According to DFT-PBEsol, Cd₂MnTe₃ [Cm] (uniaxially strained by +1% along [010]) has an a-axis lattice constant of 7.734 Å, a b of 4.572 Å, a length of lattice vector c of 10.97 Å, a mass density of 5.675 g/cc, a mean NN distance of 2.732 Å and a distance from cadmium to the closest atom in its first coordination shell of 2.785 Å.

At the DFT-PBEsol level, AlGaN2 [P4/mmm] shows an a-axis lattice constant of 2.926 Å, a length of lattice vector c of 4.142 Å, a mass density of 5.840 g/cc and a mean NN distance of 2.069 Å.